Within r2SCAN ΔSCF on r2SCAN+rVV10 geometries, an O atom (bonded to H and C; donating an H bond to O) of intact adsorbed hexafluoroacetylacetone (enol) on a-InGaZnO4 with OH coverage of 6.9 nm⁻² (at a coverage of 0.86/nm²) (remark: not checked against measurements; one small patch, and a learned potential made the glass; the surface is metastable, as it has a lower form; at best metastable, as a reacted form is lower; a bond of the surface opens) is found to have a core-level O 1s binding-energy shift (relative to O bonded to H and C in gaseous Hhfac) of -2.57 eV, an initial-state part of the O 1s shift (relative to O bonded to H and C in gaseous Hhfac) of -1.65 eV and a final-state (screening) part of the O 1s shift (relative to O bonded to H and C in gaseous Hhfac) of -0.92 eV.